{"formula": "orthorhombic Nb5Pb", "sg": "#65", "case": "+1.2% [001]/[100] shear strain", "xc": "PBEsol", "average DOS within approximately ±0.2 eV of the Fermi level [states/eV per atom]": 0.849, "strain-induced change in total energy [meV/atom]": 0.681, "shear stress component [GPa]": 0.986}
{"formula": "cubic AuRh7", "sg": "#225", "xc": "r2SCAN", "average DOS within approximately ±0.2 eV of the Fermi level [states/eV per atom]": 1.514, "Voigt–Reuss–Hill shear modulus [GPa]": 123.0, "VRH-averaged elastic modulus E [GPa]": 318.9, "elastic stiffness coefficient c11 [GPa]": 382.5, "elastic stiffness coefficient c12 [GPa]": 200.8, "elastic stiffness coefficient c44 [GPa]": 150.6}
{"formula": "monoclinic Ge2S2SeTe", "sg": "#6", "case": "(100)-plane biaxial strain: +0.5%", "xc": "HSE06+D3(BJ)", "average DOS within approximately ±0.2 eV of the Fermi level [states/eV per atom]": 0.204}
{"formula": "trigonal Ag2Cu7", "sg": "#162", "xc": "HSE06", "average DOS within approximately ±0.2 eV of the Fermi level [states/eV per atom]": 0.229}
{"formula": "MgYCu2", "sg": "P63/mmc", "case": "at 10 GPa", "xc": "r2SCAN", "average DOS within approximately ±0.2 eV of the Fermi level [states/eV per atom]": 0.675}
{"formula": "orthorhombic NiRu2", "sg": "#63", "xc": "BLYP", "average DOS within approximately ±0.2 eV of the Fermi level [states/eV per atom]": 1.111}
{"formula": "tetragonal CuMo2Ti3", "sg": "#123", "xc": "LDA", "average DOS within approximately ±0.2 eV of the Fermi level [states/eV per atom]": 1.065}
{"formula": "tetragonal MnSn2 (manganese distannide)", "sg": "#140", "case": "(110)-plane biaxial strain: +2.4%", "xc": "r2SCAN", "average DOS within approximately ±0.2 eV of the Fermi level [states/eV per atom]": 0.576, "spin polarisation in the vicinity of the Fermi level [%]": -32.52, "largest local spin magnetic moment μ_spin [Bohr magnetons]": 3.763, "strain-induced change in total energy [meV/atom]": 7.606, "average in-plane stress (σ_xx + σ_yy)/2 (tensile > 0) [GPa]": 2.343, "lab value": "unstrained MnSn2 (tetragonal, I4/mcm): ordered moment 2.33 μB (for Mn, 4.2 K)"}